First-principles data

When ZnSe2O5 [Pbcn] is calculated with r²SCAN, the electron density of states mass is 1.8 m_e, the effective density of conduction states at 300 K is 6e+19 per cm³, the distance to the next conduction band is 0.39 eV, the hole mass is 1.4 m_e, the hole density of states mass is 1.7 m_e and the effective density of valence states at 300 K is 5.8e+19 per cm³. When Nb3SI4Cl3 [P3m1] is calculated with r2SCAN+rVV10, the electron density of states mass is 6.4 m_e, the effective density of conduction states at 300 K is 4.1e+20 per cm³, the distance to the next conduction band is 0.70 eV, the hole mass is 7.4 m_e, the hole density of states mass is 17 m_e and the effective density of valence states at 300 K is 1.7e+21 per cm³. We ran r2SCAN+rVV10 on C10H6Br4Cl2CuN2 [C2/c] and found that its electron density of states mass is 12 m_e, its effective density of conduction states at 300 K is 1e+21 per cm³, its distance to the next conduction band of its spin is 0.01 eV, its hole mass is 12 m_e, its hole density of states mass is 8.0 m_e and its effective density of valence states at 300 K is 5.7e+20 per cm³. When RbK3(TeO3)2 [P321] is calculated with r²SCAN, the electron density of states mass is 1.8 m_e, the effective density of conduction states at 300 K is 6e+19 per cm³, the distance to the next conduction band is 0.84 eV, the hole mass is 6.8 m_e, the hole density of states mass is 5.4 m_e and the effective density of valence states at 300 K is 3.1e+20 per cm³. When InAlSe2 [Cm] is calculated with r2SCAN+rVV10, the electron density of states mass is 0.28 m_e, the effective density of conduction states at 300 K is 3.7e+18 per cm³, the distance to the next conduction band is 1.90 eV, the hole mass is 0.55 m_e, the hole density of states mass is 1.3 m_e and the effective density of valence states at 300 K is 3.8e+19 per cm³. We ran r2SCAN+rVV10 on C7H11NO5 [P-1] and found that its electron density of states mass is 9.4 m_e, its effective density of conduction states at 300 K is 7.2e+20 per cm³, its distance to the next conduction band is 0.39 eV, its hole mass is 9.2 m_e, its hole density of states mass is 12 m_e and its effective density of valence states at 300 K is 1e+21 per cm³. When SrCa(O2)2 [C2/m] is calculated with r²SCAN, the electron density of states mass is 2.8 m_e, the effective density of conduction states at 300 K is 1.2e+20 per cm³, the distance to the next conduction band is 2.07 eV, the hole mass is 2.4 m_e, the hole density of states mass is 5.8 m_e and the effective density of valence states at 300 K is 3.5e+20 per cm³. When Tl2Ti2O7 [C2/m] is calculated with r²SCAN, the electron density of states mass is 0.91 m_e, the effective density of conduction states at 300 K is 2.2e+19 per cm³, the distance to the next conduction band is 0.98 eV, the hole mass is 1.8 m_e, the hole density of states mass is 3.2 m_e and the effective density of valence states at 300 K is 1.4e+20 per cm³. We ran r2SCAN+U on BaCaFeF7 [P21/c] and found that its electron density of states mass is 33 m_e, its effective density of conduction states at 300 K is 4.8e+21 per cm³, its distance to the next conduction band of its spin is 0.00 eV, its hole density of states mass is 26 m_e, its effective density of valence states at 300 K is 3.3e+21 per cm³ and its distance to the next valence band of its spin is 0.00 eV. When MgSnF4 [P-1] is calculated with r²SCAN, the electron density of states mass is 3.3 m_e, the effective density of conduction states at 300 K is 1.5e+20 per cm³, the distance to the next conduction band is 0.12 eV, the hole mass is 1.7 m_e, the hole density of states mass is 2.8 m_e and the effective density of valence states at 300 K is 1.2e+20 per cm³. When Na5NpTe4 [Immm] is calculated with r2SCAN+rVV10, the electron density of states mass is 12 m_e, the effective density of conduction states at 300 K is 1e+21 per cm³, the distance to the next conduction band of its spin is 0.02 eV, the hole mass is 3.7 m_e, the hole density of states mass is 7.3 m_e and the effective density of valence states at 300 K is 4.9e+20 per cm³. When Tl2EuP4O12 [I-4] is calculated with r²SCAN, the electron density of states mass is 2.0 m_e, the effective density of conduction states at 300 K is 7e+19 per cm³, the distance to the next conduction band of its spin is 0.67 eV, the distance to the conduction bottom of the other spin is 0.05 eV, the hole density of states mass is 26 m_e and the effective density of valence states at 300 K is 3.3e+21 per cm³.